DFT results

- GaAs (gallium(III) arsenide), Ti_{Ga}, chemical potentials referenced to the elemental phases: r2SCAN with HSE06 band edges (remark: not checked against measurements) defect formation energy at mid-gap 0.49 eV, preferred defect charge q with the electron chemical potential at mid-gap 0.00 e
- benzotriazole adsorbed on bare Rh(111), non-dissociative adsorption, θ = 1.01 nm⁻²: rev-vdW-DF2 shortest N(adsorbate)-Rh(surface) bond length 2.06 Å
- regular O atom near the a-Al2O3/a-InGa3Zn2O8 interface, 0.4 Å into the amorphous Al2O3 from interface 2, total charge +1, reaction: O-H → H on another O, sought towards the channel's middle: r2SCAN + harmonic transition-state theory (remark: one path at one site in one model; only H's modes are counted, with one too many at the saddle; no tunnelling; not checked against measurements) hydrogen/deuterium rate ratio of the back reaction at 125 °C 2.3, hydrogen/deuterium rate ratio of the back reaction at 400 °C 1.6
- adsorbed SiH2 on the NH-terminated TiN(111) surface, with NH groups occupying all of the next N positions, non-dissociative adsorption, θ = 1.08 nm⁻²: r2SCAN+rVV10 (remark: an idealized termination) energy cost of deforming the surface to its adsorbed geometry 2.82 eV, distortion energy of the adsorbate, E_dist,ads 0.10 eV, adsorbate-surface interaction energy relative to the deformed fragments -6.07 eV, dispersion component of the adsorption energy from the nonlocal correlation functional -0.22 eV, ΔZPE of adsorption 0.22 eV, highest-frequency harmonic mode of the adsorbate 2143 cm-1
- (Mg, O)-codoped rock-salt Al0.67Sc0.33N with 4.17% of the cations replaced by Mg and 4.17% of the anions by O, fully relaxed, single Al30Sc16Mg2N46O2 SQS: GGA-PBEsol (remark: the same calculation in r2SCAN+rVV10 missed its lab check) total energy relative to the wurtzite structure 23.1 meV per formula unit
- gas-phase reaction BH(NMe2)2 → BH(NMe2) + NMe2: a collision-limit estimate on r2SCAN-D4//PBE0-D3(BJ) (remark: not checked against measurements) upper limit of log10 k∞ (k∞ in s⁻¹) at 200 °C -27.6, upper limit of log10 k∞ (k∞ in s⁻¹) at 300 °C -19.3, upper limit of log10 k∞ (k∞ in s⁻¹) at 400 °C -13.5
- amorphous InGaZnO4 with a low mass density of 4.75 g cm⁻³, O atom (bonded to 1 In and 2 Ga; 3.42 Å from the defect) at interstitial H (charge +1; as a hydroxyl; nearest metals Ga at 2.5 Å, Ga at 2.7 Å, In at 2.8 Å, Ga at 3.3 Å and Ga at 3.9 Å): LAK on r2SCAN geometries (remark: such values missed their lab check; a learned potential made the glass; includes a lasting rearrangement of the glass) C_Q (e²qQ/h) of ¹⁷O 6.63 MHz
- gas-phase reaction AlMe2(NHiPr) → AlHMe2 + HN=CMe2: ωB97M(2)//PBE0-D3(BJ) (remark: not checked against measurements; the saddle lies below the separated products) Δ‡H at 298 K (one step) 139.0 kJ mol⁻¹
- Si (silicon), Sr_{Si}: r2SCAN with HSE06 band edges (remark: not converged with the cell's size; a charge may not be stable) (2+/1+) CTL above the VBM 0.05 eV, (2+/1+) CTL below the CBM 1.09 eV, (1+/0) CTL above the VBM 0.57 eV, (1+/0) CTL below the CBM 0.57 eV, (0/1-) CTL above the VBM 0.81 eV, (0/1-) CTL below the CBM 0.33 eV; vs lab value: Si (Fd-3m): defect level below the conduction band = 0.62 eV (for Sr, donor), defect level below the conduction band = 0.28 eV (for Sr, donor)
- CdTi2 [I4/mmm], cell and coordinates from the r²SCAN meta-GGA: r2SCAN + Boltzmann transport with a constant relaxation time (remark: this method missed its lab check on Hall coefficients for a constant mean free path; a component's sign depends on the scattering that is assumed) low-field Hall coefficient R_0 for H ∥ a at T = 295 K 8.64 ×10⁻¹⁰ m³/C, low-field ordinary R_H (295 K, H ∥ c) 1.78 ×10⁻¹⁰ m³/C, directional mean of the ordinary Hall coefficient for ω_cτ ≪ 1 at 295 K (R_H < 0 for electrons) 6.36 ×10⁻¹⁰ m³/C
- Si (Fd-3m) doped with 1.56 at.% substitutional Bi (7.7×10²⁰ cm⁻³), without spin-orbit coupling, periodic arrangement of neutral dopant atoms, undoped bulk r2SCAN cell dimensions: r²SCAN (remark: not checked against measurements) E_F − E_C (rigid-band approximation, undoped host at the same electron concentration) 0.237 eV, DOS at the Fermi level in the rigid-band approximation (undoped host, same electron density) 6e+21 per eV per cm³
- aqueous conversion of [In(C6H12NO4)(H2O)3]²⁺ (capped octahedral, singlet, ligand bound by 2 alcohol OH, 1 amine N and 1 carboxyl O, protonated at coordinated alcohol O ×2) to [In(C6H12NO4)(H2O)4]²⁺ (capped trigonal prismatic, singlet, ligand bound by 1 alcohol OH, 1 amine N and 1 carboxyl O, protonated at alcohol O and coordinated alcohol O), balanced by liquid water; ligand, in any protonation state: bicinate: r2SCAN-D4/SMD//B3LYP-D4 with no outer waters (remark: not checked against measurements) ΔG° at 25 °C 29.6 kJ mol⁻¹
- monoclinic hafnia, Te_{O}, at the O site with 4 Hf neighbors (average distance 2.20 Å), spin moment 1 μB in the +5 charge state and 0 μB in the +4 charge state, with the +5 charge state in a metastable structure: HISS (remark: it has rearranged away from the named sites; one charge is never the lowest (negative U); an unsure charge correction; such values missed their lab check) vertical luminescence energy for conduction-band electron capture, initial defect charge +5 4.22 eV, vertical photoionization energy for electron emission from charge state +4 6.48 eV
- gas-phase negative ion formation via e⁻ + SiHFCl2 → SiHFCl⁻ + Cl: B2GP-PLYP-D3(BJ)//ωB97X-D3(BJ) (remark: not checked against measurements) thermodynamic threshold (T = 0 K) 2.83 eV
- 4H-silicon carbide, C-vacancy-assisted migration of C-site N, path: the lowest for long-range travel within one plane, charge -1: r²SCAN (remark: a rival form or path lies close; not checked against measurements) ΔV_m (> 0 if the migration barrier rises under compression) 3.8 Å3, ∂E_m/∂ε_biax in the (001) plane, tensile strain positive -294 meV/%, smallest signed change in migration barrier per unit tensile strain over all orientations, uniaxial stress along [100] -218 meV/%, upper limit over orientations of the slope of hopping barrier versus tensile strain, uniaxial loading along [100] -58 meV/%
- N interstitial at the (112)[1-10] symmetric tilt GB in θ-CuAl2, most favorable interstitial site, 1 solute per 0.83 nm² of boundary: r²SCAN (remark: not checked against measurements) energy of the segregated solute minus that of the solute at an interstitial site in bulk CuAl2 0.06 eV